We ran DFT (r2SCAN) on Ca2 Ga3 In1 Rh4 in P-4m2, No. 115 and found that its density of states within about 0.4 eV of the Fermi level is 0.383 states/eV per atom.
We ran DFT (PBEsol) on a neutral B interstitial in Ba2Mg4In3Ga in P-4m2 (30-atom cell) (remark: doubtful: it relaxed to a cell whose proportions differ from the given one's by over 8%) and found that its density of states within about 0.4 eV of the Fermi level is 0.566 states/eV per atom.
When a Br atom occupying a S lattice site (BrS) in Ge1 Mn2 S4 in I4₁/amd, No. 141 (1 in 16) is calculated with BLYP, the density of states within about 0.4 eV of the Fermi level is 0.668 states/eV per atom, the spin polarisation near the Fermi level is -20.18 %, the net spin moment of the cell is 27.15 μB and the largest spin moment on one atom is 3.457 μB.
When a neutral missing Au atom (VAu) in Au1 Co2 Se4 in I4₁/amd, No. 141 (28-atom cell) is calculated with r2SCAN+rVV10, the density of states within about 0.4 eV of the Fermi level is 0.467 states/eV per atom.
We ran TM on a Nb atom occupying a Ta lattice site (NbTa) in S4 Ta1 W1 in Pmmn, No. 59 (1 in 4) and found that its density of states within about 0.4 eV of the Fermi level is 0.439 states/eV per atom.
We ran DFT (r2SCAN) on Ba3 O7 Sc2 in I4/mmm, No. 139 and found that its density of states within about 0.4 eV of the Fermi level is 0.949 states/eV per atom.
When a neutral H interstitial defect (Hᵢ) in Mo1 Ni8 in I4/mmm, No. 139 (27-atom cell) is calculated with DFT (r2SCAN), the density of states within about 0.4 eV of the Fermi level is 1.138 states/eV per atom.
When LaFe2PN in Cmcm is calculated with hybrid DFT (HSE06), the density of states within about 0.4 eV of the Fermi level is 0.368 states/eV per atom.